tungsten tin sulfide (WSnS₄) (C2/m), two-dimensional crystal, 2 layers thick by r2SCAN+D3(BJ) => average nearest-neighbor distance ⟨d_NN⟩ 2.443 Å, height difference Δz between the highest and lowest atoms 9.064 Å, mean interlayer distance 5.982 Å